| Formula | Symmetry | Case | Method | Remark | Result |
|---|---|---|---|---|---|
| wurtzite AlN | P63mc | C on N's site, charge +5, C relaxed off the site, like an interstitial beside a vacancy, no free-carrier scattering, 1e20 defects/cm³ | r²SCAN + T-matrix and Boltzmann transport | this method missed its lab check on dopants that give free carriers | average phonon-defect relaxation rate 1/τ at 2 THz, mass mismatch only 0.00060 ns⁻¹; average phonon-defect relaxation rate 1/τ at 3 THz, mass mismatch only 0.0030 ns⁻¹; average phonon-defect relaxation rate 1/τ at 4 THz, mass mismatch only 0.0094 ns⁻¹; average phonon-defect relaxation rate 1/τ at 6 THz, mass mismatch only 0.051 ns⁻¹; average phonon-defect relaxation rate 1/τ at 8 THz, mass mismatch only 0.25 ns⁻¹; average phonon-defect relaxation rate 1/τ at 12 THz, mass mismatch only 0.16 ns⁻¹ |
| wurtzite ZnO | P63mc | Co on Zn's site, neutral, 3 unpaired electrons, 1e20 defects/cm³ | HSE06 (partly with r²SCAN force constants) + T-matrix and Boltzmann transport | the same calculation in r2SCAN missed its lab check; leaves out scattering by the defect's spin or reorientation; the change in the bonds probably reaches beyond the atoms calculated | average phonon-defect relaxation rate 1/τ at 1.5 THz, mass mismatch only 0.0083 ns⁻¹; average phonon-defect relaxation rate 1/τ at 2 THz, mass mismatch only 0.029 ns⁻¹; average phonon-defect relaxation rate 1/τ at 3 THz, mass mismatch only 0.38 ns⁻¹; average phonon-defect relaxation rate 1/τ at 4 THz, mass mismatch only 0.82 ns⁻¹ |
| 3C-CSi | F$\bar{4}$3m | W dopant on a Si site, 1 × 10²⁰ cm⁻³ defects in the +1 charge state, 1 unpaired electron each, excluding scattering by free carriers | HSE06 (partly with r²SCAN force constants) + T-matrix and Boltzmann transport | the same calculation in r2SCAN missed its lab check on dopants that give free carriers; leaves out scattering by the defect's spin or reorientation; from a small supercell, whose images affect the defect strongly; the force constants are rough | average phonon-defect relaxation rate 1/τ at 2 THz, mass mismatch only 3.2 ns⁻¹; average phonon-defect relaxation rate 1/τ at 3 THz, mass mismatch only 39 ns⁻¹; average phonon-defect relaxation rate 1/τ at 4 THz, mass mismatch only 600 ns⁻¹; average phonon-defect relaxation rate 1/τ at 6 THz, mass mismatch only 140 ns⁻¹; average phonon-defect relaxation rate 1/τ at 8 THz, mass mismatch only 66 ns⁻¹; average phonon-defect relaxation rate 1/τ at 12 THz, mass mismatch only 63 ns⁻¹ |
| GaInO$_{4}$Zn | R3m | Pb dopant on an In site, ordered approximant, net defect charge +1 e, 1×10²⁶ defects/m³, e-ph scattering omitted | HSE06 (partly with r²SCAN force constants) + T-matrix and Boltzmann transport | the same calculation in r2SCAN missed its lab check on dopants that give free carriers; the real, disordered material conducts heat much less well | average phonon-defect relaxation rate 1/τ at 0.5 THz, mass mismatch only 0.010 ns⁻¹; average phonon-defect relaxation rate 1/τ at 1 THz, mass mismatch only 0.18 ns⁻¹; average phonon-defect relaxation rate 1/τ at 1.5 THz, mass mismatch only 1.3 ns⁻¹; average phonon-defect relaxation rate 1/τ at 2 THz, mass mismatch only 13 ns⁻¹; average phonon-defect relaxation rate 1/τ at 3 THz, mass mismatch only 20 ns⁻¹; average phonon-defect relaxation rate 1/τ at 4 THz, mass mismatch only 36 ns⁻¹ |
| monoclinic HfO$_{2}$ | P2$_{1}$/c | As dopant on an O site, O site with CN = 3, charge q = +1, As off-site after optimization, akin to a close interstitial–vacancy pair, carrier scattering excluded, defect conc. 1E20/cm³ | r²SCAN + T-matrix and Boltzmann transport | this method missed its lab check on dopants that give free carriers; the host's anharmonic force constants fit less well than usual | average phonon-defect relaxation rate 1/τ at 1.5 THz, mass mismatch only 0.18 ns⁻¹; average phonon-defect relaxation rate 1/τ at 2 THz, mass mismatch only 0.73 ns⁻¹; average phonon-defect relaxation rate 1/τ at 3 THz, mass mismatch only 19 ns⁻¹; average phonon-defect relaxation rate 1/τ at 4 THz, mass mismatch only 14 ns⁻¹; average phonon-defect relaxation rate 1/τ at 6 THz, mass mismatch only 27 ns⁻¹; average phonon-defect relaxation rate 1/τ at 8 THz, mass mismatch only 42 ns⁻¹ |
| cubic diamond (C) | - | substitutional Re dopant, q = +1, S = 2/2, without phonon–carrier scattering, n$_{def}$ = 1×10²⁰ cm⁻³ | r²SCAN + T-matrix and Boltzmann transport | this method missed its lab check on dopants that give free carriers; leaves out scattering by the defect's spin or reorientation | average phonon-defect relaxation rate 1/τ at 4 THz, mass mismatch only 28 ns⁻¹; average phonon-defect relaxation rate 1/τ at 6 THz, mass mismatch only 1500 ns⁻¹; average phonon-defect relaxation rate 1/τ at 8 THz, mass mismatch only 230 ns⁻¹; average phonon-defect relaxation rate 1/τ at 12 THz, mass mismatch only 75 ns⁻¹; average phonon-defect relaxation rate 1/τ at 16 THz, mass mismatch only 54 ns⁻¹; average phonon-defect relaxation rate 1/τ at 24 THz, mass mismatch only 76 ns⁻¹ |
| β-Ga$_{2}$O$_{3}$ | - | Br dopant on an O site, threefold-coordinated O site with two octahedral Ga neighbors, +1 charge state, free-carrier scattering neglected, defect concentration 1 × 10²⁰ cm⁻³ | r²SCAN + T-matrix and Boltzmann transport | this method missed its lab check on dopants that give free carriers | average phonon-defect relaxation rate 1/τ at 1.5 THz, mass mismatch only 0.40 ns⁻¹; average phonon-defect relaxation rate 1/τ at 2 THz, mass mismatch only 1.7 ns⁻¹; average phonon-defect relaxation rate 1/τ at 3 THz, mass mismatch only 22 ns⁻¹; average phonon-defect relaxation rate 1/τ at 4 THz, mass mismatch only 27 ns⁻¹; average phonon-defect relaxation rate 1/τ at 6 THz, mass mismatch only 26 ns⁻¹ |